Simulation summary

| formula | case | theory | remark | result |
|---|---|---|---|---|
| β-Si3N4 | C interstitial, charge +3, Cs symmetry, local vibrational mode: the 2nd highest of 3 | RPBE at r2SCAN's lattice | - | harmonic vibrational frequency 1191 1/cm |
| otherwise H-passivated Si(001)-(2×1) surface | band of the Si-H stretch of SiH bonded to B and two Si (one mode per cell) at the reacting site after the step BH3(g) → BH2* + H* (at the two atoms of one dimer (bare Si and bare Ge)), 2.4 nm² cell | r2SCAN+rVV10 | the product may have lower forms | harmonic frequency 2111 1/cm; anharmonic frequency (Morse estimate) 2029 1/cm; vibrational wavenumber in the harmonic approximation with hydrogen exchanged for deuterium 1518 1/cm |